compound & space group & case & method & result & experiment \\
\hline
CuCo$_3$O$_4$ & P2$_1$/m, #11 & - & r2SCAN+U & D$_{calc}$ 6.45 g/cc; energy above the lowest-energy combination of other phases 45 meV per atom & - \\
AlPO$_4$ & P3$_2$, #145 & - & r2SCAN meta-GGA & ΔH$_f$ -2.63 eV/atom & AlPO4 (hexagonal, P3121): formation enthalpy -1733 kJ/mol (298 K) \\
Be$_2$B$_6$O$_{11}$ & P$\bar{1}$, #2 & - & r2SCAN meta-GGA & ΔH$_f$ -2.63 eV/atom & - \\
Mn$_2$ZnAl & Fm$\bar{3}$m, #225 & - & r2SCAN meta-GGA & shear modulus 39 GPa; E-modulus 101 GPa & - \\
ScIrH$_3$ & P4/mbm, #127 & - & r2SCAN meta-GGA & mass of H$_2$ liberated in step 1 per unit mass of starting material 1.26 % & - \\
Hf$_2$Zr$_2$Mo$_3$Mn$_5$ & P$\bar{6}$m2, #187 & - & r2SCAN meta-GGA & mean atomic volume 17.0 Å³/atom & - \\
V3CoNi2Si3 & Pnma & - & PBEsol+DMFT at 600 K with a fixed double counting, paramagnetic & band gap of the paramagnetic state from DMFT 0.0 eV; mass enhancement m*/m from DFT+DMFT 1.48; DMFT-calculated electronic heat capacity coefficient per f.u. 26.9 mJ/(mol K²); highest DMFT-calculated instantaneous local moment along the quantization axis 1.98 μ_B; maximum persistent local magnetic moment along one axis in the paramagnetic state (DMFT) 0.50 μ_B & - \\
MoAl5 & P6322 & (10-11) surface & r2SCAN meta-GGA & WF 4.28 eV & - \\